Calculated properties

At the HSE06-D3(BJ) on r²SCAN+rVV10 geometries level, one HF molecule on free-standing monolayer h-BN with a four-atom hole (one N and its three neighbours) whose 6 rim atoms each carry one H (at the transition state for passing through) shows a calculated gap between the filled and empty levels at Γ (in a periodic sheet of 74 atoms) of 5.51 eV. At the HSE06-D3(BJ) on r²SCAN+rVV10 geometries level, free-standing monolayer 1H-WS2 with a vacancy of one W and three of its S neighbours (cut from the upper face) (77-atom periodic sheet) (remark: the defect has reconstructed, with an atom moved to another site) shows a calculated gap between the filled and empty levels at Γ of 1.38 eV. According to HSE06-D3(BJ) on r²SCAN+rVV10 geometries, one He atom on free-standing monolayer h-BN with a divacancy (in its physisorption well) has a calculated gap between the filled and empty levels at Γ (in a periodic sheet of 70 atoms) of 3.51 eV. According to r²SCAN+rVV10, one C atom on unsupported pristine monolayer WSe2 in the 1H phase (placed at its deepest site) (remark: a lower state that displaces an atom of the sheet isn't counted) has a calculated gap between the filled and empty levels at Γ (in a periodic sheet of 81 atoms) of 1.74 eV.